r²SCAN ΔSCF on r²SCAN+rVV10 geometries gives a Ti atom (bonded to 4 N, and to Ir of the surface) of intact adsorbed Ti(NMe2)4 on bare Ir(111) (coverage 0.98 per nm²) (remark: not checked against measurements; less sure for a transition metal in a compound) a core-level Ti 2p3/2 binding-energy shift (relative to Ti bonded to 4 N in gaseous Ti(NMe2)4, after adding the adsorbate-free surface's work function) of 0.20 eV, an initial-state part of the Ti 2p3/2 shift (relative to Ti bonded to 4 N in gaseous Ti(NMe2)4, after adding the adsorbate-free surface's work function) of 2.84 eV and a final-state (screening) part of the Ti 2p3/2 shift (relative to Ti bonded to 4 N in gaseous Ti(NMe2)4, after adding the adsorbate-free surface's work function) of -2.64 eV.